Calculated properties

As2CaO2Sc2Sr (Pm) by HSE06 hybrid DFT -> V/N 22 A^3/atom
Ba3Ca (Cmmm) by PET-OMat-S (machine-learned potential) -> V/N 58 A^3/atom
InSbSe2 (P4/mmm) by DFT-LDA -> V/N 26 A^3/atom
BaGa3Zn (I-4m2) by r2SCAN+D4+SOC -> V/N 22 A^3/atom
Cu2InScO4 (C2/m) by DFT (PBEsol) -> V/N 13 A^3/atom
Ge2InTe3 (P-3m1) by PET-MAD-S 1.6 (machine-learned potential) -> V/N 28 A^3/atom
InO2Ta (R-3m) by DFT (PBEsol) -> V/N 14 A^3/atom
Ge3RhSr (I4mm), 5 GPa by DFT-LDA -> V/N 18 A^3/atom